Task: estimate the vdW-DF result for the (110) surface of Hf4CuZn in P4/mmm (film 4.5 angstroms in thickness) (remark: doubtful: it includes the strain energy of another functional's geometry).
Answer: surface energy 1.91 J/m²

Task: estimate the MS1 result for the (100) surface of Sc4CNO2 in I4/mmm (film 11.2 angstroms in thickness) (remark: doubtful: it includes the strain energy of another functional's geometry).
Answer: surface energy 1.11 J/m²